DFT results

| Compound | System | Theory | Remark | Mean static electronic polarizability [Å³] |
|---|---|---|---|---|
| gaseous Pd(NH2)(acac) | name: (acetylacetonato)(amido)palladium | ωB97M-V without VV10//ωB97X-D3(BJ) | not checked against measurements | 17.9 |
| gaseous CoCp(CO)(NCMe) | name: (acetonitrile)(carbonyl)(cyclopentadienyl)cobalt | ωB97M-V without VV10//ωB97X-D3(BJ) | not checked against measurements; a ground state's spin is unsure | 19.7 |
| gaseous YCp2H | name: bis(cyclopentadienyl)hydridoyttrium | ωB97M-V without VV10//ωB97X-D3(BJ) | not checked against measurements | 21.3 |
| gaseous Se(OiPr)2 | name: diisopropoxoselenium | ωB97M-V without VV10//ωB97X-D3(BJ) | not checked against measurements | 16.9 |
| gaseous Se(NEt2)(OH) | name: (diethylamido)(hydroxo)selenium | ωB97M-V without VV10//ωB97X-D3(BJ) | not checked against measurements | 13.7 |
| gaseous SbMe2Ph | name: dimethyl(phenyl)antimony | ωB97M-V without VV10//ωB97X-D3(BJ) | not checked against measurements | 20.9 |